Q: What does CHGNet 0.3.0 (machine-learned potential) give for CoCuO3 in C2/m (remark: without LO-TO splitting)?
A: The highest optical phonon frequency at Γ is 500 cm-1.

Task: estimate the MACE-MPA-0 (machine-learned potential) result for Ti2NiCd5 in I4/mmm (remark: without LO-TO splitting).
Answer: highest optical phonon frequency at Γ 189 cm-1

Task: estimate the PET-MAD-S 1.6 (machine-learned potential) result for Hg7S6Te in R-3m (remark: without LO-TO splitting).
Answer: highest optical phonon frequency at Γ 239 cm-1

Task: estimate the SevenNet-0 (machine-learned potential) result for GdNi4Ga2Al in R-3m (remark: without LO-TO splitting).
Answer: highest optical phonon frequency at Γ 356 cm-1

Q: What does DFT (r2SCAN) give for half-Heusler YNiBi in F-43m (-1% (001) biaxial strain) (remark: without LO-TO splitting)?
A: The highest optical phonon frequency at Γ is 188 cm-1.

Q: What does EAM (force field) give for Pt2NiAgTi8 in P2/m (remark: without LO-TO splitting)?
A: The highest optical phonon frequency at Γ is 295 cm-1.

Task: estimate the MACE-MPA-0 (machine-learned potential) result for CsGeO6I in P312 (remark: without LO-TO splitting).
Answer: highest optical phonon frequency at Γ 632 cm-1

Q: What does MACE-MPA-0 (machine-learned potential) give for Nb7Co in Pm-3 (remark: without LO-TO splitting)?
A: The highest optical phonon frequency at Γ is 267 cm-1.

Task: estimate the SevenNet-0 (machine-learned potential) result for TlPbBr3 in Pnma (remark: without LO-TO splitting).
Answer: highest optical phonon frequency at Γ 110 cm-1

Q: What does r2SCAN+D3(BJ) give for C6N6O3 in P21/c (remark: without LO-TO splitting)?
A: The highest optical phonon frequency at Γ is 2332 cm-1.

Task: estimate the PET-OMat-S (machine-learned potential) result for Fe4Co3PtB4 in Amm2 (remark: without LO-TO splitting).
Answer: highest optical phonon frequency at Γ 537 cm-1

Task: estimate the PET-OMat-S (machine-learned potential) result for Al8PAs5Sb2 in R3m (remark: without LO-TO splitting).
Answer: highest optical phonon frequency at Γ 424 cm-1

Task: estimate the SevenNet-0 (machine-learned potential) result for CrIr2 in Cmcm (remark: without LO-TO splitting).
Answer: highest optical phonon frequency at Γ 225 cm-1

Task: estimate the PET-OMat-S (machine-learned potential) result for Zr3PdSi3 in C2/m (remark: without LO-TO splitting).
Answer: highest optical phonon frequency at Γ 429 cm-1

Q: What does PET-OMat-S (machine-learned potential) give for Ga2AlAs3 in C222 (remark: without LO-TO splitting)?
A: The highest optical phonon frequency at Γ is 350 cm-1.

Task: estimate the DFT-PBEsol result for Sc2GeO4 in Fd-3m (remark: without LO-TO splitting).
Answer: highest optical phonon frequency at Γ 561 cm-1

Q: What does DFT-PBEsol give for TaWIrCo5 in Amm2 (remark: without LO-TO splitting)?
A: The highest optical phonon frequency at Γ is 296 cm-1.

Q: What does SevenNet-0 (machine-learned potential) give for YbPd2Pt in P4/mmm (remark: without LO-TO splitting)?
A: The highest optical phonon frequency at Γ is 143 cm-1.

Task: estimate the MACE-MPA-0 (machine-learned potential) result for CdNi5 in P-62m (remark: without LO-TO splitting).
Answer: highest optical phonon frequency at Γ 248 cm-1

Task: estimate the PET-OMat-S (machine-learned potential) result for La2Pd4Pt2In in C2/m (remark: without LO-TO splitting).
Answer: highest optical phonon frequency at Γ 227 cm-1

Task: estimate the DFT-PBEsol result for In3SnBi in P21/m (remark: without LO-TO splitting).
Answer: highest optical phonon frequency at Γ 112 cm-1

Task: estimate the DFT-PBEsol result for CoIrAgAl3 in I4/mmm (remark: without LO-TO splitting).
Answer: highest optical phonon frequency at Γ 378 cm-1

Q: What does MACE-MPA-0 (machine-learned potential) give for Ni4P2O9 in Pnma (remark: without LO-TO splitting)?
A: The highest optical phonon frequency at Γ is 1160 cm-1.

Q: What does SevenNet-0 (machine-learned potential) give for Mg2CuF8 in C2/m (remark: without LO-TO splitting)?
A: The highest optical phonon frequency at Γ is 457 cm-1.